Formula; Symmetry; Functional; Heat of formation [eV atom⁻¹]; experiment
YCu5O4; P2/c, No. 13; r2SCAN; -1.31; -
ZnV7O12; P1, No. 1; r2SCAN+U; -2.38; -
Si3O5NH; Cm, No. 8; r2SCAN+rVV10; -2.46; -
MoBr3; R-3c; HSE06+D3; -0.67; MoBr3 (phase not stated): formation enthalpy -284 kJ/mol (298 K)
AgAuF2; R-3m, No. 166; r2SCAN+rVV10; -0.93; -
NiMnTe3; P3m1, No. 156; r2SCAN+rVV10; -0.35; -
CuRuO4; Cmcm, No. 63; r2SCAN+rVV10; -0.82; -
In5Al7O18; Cm; HSE06; -2.47; -
CoGa2VTe6; P3m1, No. 156; r2SCAN+rVV10; -0.32; -
KFe2S3; Cmcm; r2SCAN+rVV10; -0.90; -
AuAl; P212121, No. 19; r2SCAN; -0.38; AuAl (phase not stated): formation enthalpy -18.5 kcal/mol, or -0.401 eV/atom (298 K)
CaMnTiN3; Cc; r2SCAN; -1.18; -
Y2Ni2O5; C2/m, No. 12; r2SCAN+U; -2.64; -
GaNbSbO5; C2; r2SCAN+rVV10; -2.23; -
Ca5Zr3Ge6SiTeO28; P1, No. 1; r2SCAN; -2.64; -
Pb2HfTiO6; I4mm; r2SCAN+rVV10; -2.69; -
Sc2Ge; Pmma, No. 51; r2SCAN; -0.79; -
PbTcO3; Imma; HSE06; -1.35; -
CaMnHf2Se6; P212121, No. 19; r2SCAN; -1.52; -
GaNb3N6; Pna21; r2SCAN; -0.88; -
LaTiO3; R-3c, No. 167; r2SCAN+U; -3.56; -
KV(HPO3)2; Cmc21, No. 36; r2SCAN+U; -2.10; -
NiTi2NbN5; Cm; r2SCAN; -1.10; -
AlF; P-3; r2SCAN; -2.39; -